First-principles data

Task: estimate the r²SCAN result for BeSe (P4_2/mnm).
Answer: mean atomic volume 18 Å3/atom

Task: estimate the LDA result for IrRh2 (I4/mmm).
Answer: density of states N(E) averaged over approximately EF ± 0.2 eV 1.093 states/eV per atom, average Fermi velocity 5.703 10⁵ m/s, polarization-averaged intraband plasma energy 9.526 eV, Drude plasma frequency for light polarized in the basal plane 9.782 eV, c-axis Drude plasma frequency 8.994 eV and direction-averaged ρλ 3.838 10⁻¹⁶ Ω m²